MACE-MPA-0 (machine-learned potential) predicts that a neutral Se vacancy in La2SSe2 (space group P-6m2) (35-atom cell, from the pure elements) has an E_form of 1.82 eV.

GGA-PBE gives a neutral cadmium-on-lithium antisite defect (Cd_Li) (site 2 of 4) in Li4PdCdIn2 (space group No. 160) (relative to the pure elements, supercell of 32 atoms) an E_form of 0.26 eV.

GGA-PBE gives a neutral Li interstitial in zinc-blende SiGe (space group F-43m) (54-atom cell, Si-rich) (remark: doubtful: it includes the strain energy of another functional's geometry) an E_form of 0.39 eV.

PET-OMAD-S (machine-learned potential) predicts that a neutral vacant germanium site (Va_Ge) in ordered Sn0.125Si0.375Ge0.5 (space group No. 215) (relative to the pure elements, supercell of 32 atoms) has an E_form of 1.78 eV.

SevenNet-0 (machine-learned potential) predicts that a neutral Ir vacancy in CaIrO3 (space group Cmcm) (30-atom cell, from the pure elements) has an E_form of 1.68 eV.

MACE-MPA-0+D3(BJ) (machine-learned potential) gives a neutral vacant oxygen site (Va_O) (next to 1 Si) in Ba6SiGeO10 (space group No. 121) (relative to the pure elements, supercell of 36 atoms) an E_form of 6.15 eV.

GGA-PBEsol predicts that a neutral vacant lanthanum site (Va_La) in La2Al2I (space group No. 194) (relative to the pure elements, supercell of 30 atoms) has an E_form of 2.77 eV.

PET-OMAD-S (machine-learned potential) predicts that a neutral molybdenum-on-niobium antisite defect (Mo_Nb) in NbMoAl10 (space group No. 148) (relative to the pure elements, supercell of 48 atoms) has an E_form of 0.07 eV.

GGA-PBE predicts that a neutral vacant bromine site (Va_Br) in a sheet of TaAsBr (relative to the pure elements, supercell of 36 atoms) has an E_form of 1.15 eV.

WC gives a neutral vacant iron site (Va_Fe) in Fe2Se3O9 (space group No. 176) (relative to the pure elements, supercell of 28 atoms) (remark: not the ground state; doubtful: it includes the strain energy of another functional's geometry) an E_form of 4.08 eV.

PET-OMat-S (machine-learned potential) predicts that a neutral vacant selenium site (Va_Se) in ordered CdSe0.75S0.25 (space group No. 215) (relative to the pure elements, supercell of 32 atoms) has an E_form of 2.67 eV.

SevenNet-l3i5+D3(BJ) (machine-learned potential) gives a neutral O vacancy (site 1 of 4) in Sn3GeO8 (space group P2/m) (24-atom cell, from the pure elements) an E_form of 4.36 eV.